First-principles data

hydroxylated monoclinic HfO2(-111), with 2.3 terminal OH and 2.3 bridging OH per nm², surface Hf atom (bonded to 6 O, and to F of the adsorbate; 1.7 Å below the adsorbate-free surface's top heavy atom; one of 2 alike) beside reacted ClF3 (split into ClF2 (on Hf) and F (on Hf)), coverage 0.76 per nm² / PBEsol ΔSCF on r2SCAN+rVV10 geometries (remark: its lab check passed, but had no case like this; its calibration, in a metal, may not carry over; other products may be lower; less sure for a transition metal in a compound) / BE(Hf 4f7/2) relative to E_vac of the surface prior to adsorption (single-line experimental calibration): 21.15 eV